Simulation summary

PET-OMAD-S (machine-learned potential) run on β-Ge3N4 (P63/m), Te substituting for Ge, 1 in 12 finished: energy of substitution = 4.89 eV
PET-OMat-S (machine-learned potential) run on Ru2Ni2W (C2/m) finished: compression modulus = 256 GPa
r²SCAN run on TiB (Pnma), Ga substituting for B, 25% Ga finished: N(E) within ~0.4 eV of E_F = 0.539 states/eV per atom
PBEsol+D3(BJ)-ATM run on Pt3Np (P63/mmc), V_Np^{0} defect (site 1 of 2), supercell size: 32 atoms, chemical potential limit: Np-rich (remark: doubtful: it includes the strain energy of another functional's geometry) finished: defect formation energy = 3.76 eV